Simulation summary

a-In–Ga–Zn–O with cation ratio In:Ga:Zn = 3:2:1, O atom (bonded to 1 In, 1 Ga and 1 Zn; 3.07 Å from the defect) at an O vacancy (charge +2; the missing O was bonded to 4 In; nearest metals In at 2.2 Å, In at 2.4 Å, In at 2.5 Å, In at 2.5 Å and In at 3.0 Å) by LAK on r²SCAN geometries (remark: such values missed their lab check; a learned potential made the glass) → ¹⁷O quadrupole coupling constant (C_Q) 3.77 MHz